Ga2Al4P5As (P3m1)
functional: DD-RSH-CAM
strong optical absorption onset E_onset at 10 μm⁻¹: 3.722 eV
reflectance at 589 nm: 24.74 %
index of refraction n for 589 nm light: 2.979
optical extinction coefficient at a wavelength of 589 nm: 0.000
index of refraction n for 193 nm light: 2.340
optical extinction coefficient at a wavelength of 193 nm: 2.902

CaBiO3 (R-3, rhombohedral)
functional: Hartree-Fock
strong optical absorption onset E_onset at 10 μm⁻¹: 8.674 eV
reflectance at 589 nm: 8.228 %
index of refraction n for 589 nm light: 1.804
optical extinction coefficient at a wavelength of 589 nm: 0.000
index of refraction n for 193 nm light: 1.995
optical extinction coefficient at a wavelength of 193 nm: 0.000

MgPbP2 (I-42d, tetragonal)
functional: r2SCAN meta-GGA
strong optical absorption onset E_onset at 10 μm⁻¹: 1.559 eV
reflectance at 589 nm: 36.74 %
index of refraction n for 589 nm light: 3.172
optical extinction coefficient at a wavelength of 589 nm: 1.628
index of refraction n for 193 nm light: 1.516
optical extinction coefficient at a wavelength of 193 nm: 2.173

Pb2CaB6O12 (R-3)
functional: mBJ
strong optical absorption onset E_onset at 10 μm⁻¹: 6.306 eV
reflectance at 589 nm: 6.027 %
index of refraction n for 589 nm light: 1.651
optical extinction coefficient at a wavelength of 589 nm: 0.000
index of refraction n for 193 nm light: 2.400
optical extinction coefficient at a wavelength of 193 nm: 0.372